| formula | space group | system | method | remark | energy of substitution [eV] |
|---|---|---|---|---|---|
| rhombohedral Ba$_{3}$SmInS$_{6}$ | R$\bar{3}$c | In-site Hg, on 1 of 4 sublattice sites | MACE-MPA-0 (machine-learned potential) | - | 1.71 |
| tetragonal CdZn$_{3}$Te$_{4}$ | P$\bar{4}$m2 | Te-site Cl (next to 2 Cd and 2 Zn), on 1 of 16 sublattice sites | r2SCAN meta-GGA | - | 0.67 |
| rhombohedral Ba$_{3}$Cr$_{2}$O$_{8}$ (barium chromate(V)) | R$\bar{3}$m | Cr-site W, on 1 of 4 sublattice sites | r2SCAN meta-GGA | doubtful: it includes the strain energy of another functional's geometry | -1.29 |
| tetragonal Co$_{2}$B (dicobalt boride) | I4/mcm | Co-site Sb, on 1 of 16 sublattice sites | PET-OMat-S (machine-learned potential) | - | 2.55 |
| stannite Cu2CdSiTe4 | I-42m | Ge substituting for Cd, 1 in 4 | DFT-LDA | doubtful: it includes the strain energy of another functional's geometry | 1.46 |
| rhombohedral Ba2LaO6Ru | #148 | selenium on the ruthenium site, 1 in every 4 substituted | DFT (PBEsol) | not the ground state | 0.89 |
| Ta$_{3}$AlC$_{2}$ MAX phase | - | C-site Ge, on 1 of 16 sublattice sites | rev-vdW-DF2 | doubtful: it includes the strain energy of another functional's geometry | 5.26 |
| cubic AgCu$_{2}$ | Fd$\bar{3}$m | Ag-site In, on 1 of 8 sublattice sites | rMS-RPBEl | doubtful: it includes the strain energy of another functional's geometry | -0.28 |
| orthorhombic Ca$_{5}$Ag$_{2}$Cd | Fmmm | Ag-site Hg, on 1 of 8 sublattice sites | r2SCAN meta-GGA | - | -0.58 |
| Sr2YAg2 | P4/mbm | In substituting for Ag, 1 in 12 | optPBE-vdW | doubtful: it includes the strain energy of another functional's geometry | -0.13 |
| 1T-titanium disulfide | - | S-site Se, on 1 of 18 sublattice sites | HSE06+D3(BJ) | - | 0.44 |
| cubic PtAg$_{3}$ | Pm$\bar{3}$m | Ag-site Al, on 1 of 24 sublattice sites | TM | doubtful: it includes the strain energy of another functional's geometry | -1.63 |
| Ta2N | P-31m | Sb substituting for Ta, 1 in 18 | SevenNet-0 (machine-learned potential) | - | 2.93 |
| monoclinic W$_{2}$Mo$_{2}$S$_{7}$Te | Pm | Mo-site Fe (next to 5 S and 1 Te), on 1 of 4 sublattice sites | r2SCAN+D3(BJ) | - | 2.87 |
| NbAs2 | C2/m | Zr substituting for Nb, 1 in 16 | DFT (PBEsol) | - | -0.46 |
| tetragonal Ba$_{4}$PtPd$_{2}$ | I$\bar{4}$2d | Pt-site Au, on 1 of 4 sublattice sites | MACE-MPA-0 (machine-learned potential) | - | 0.12 |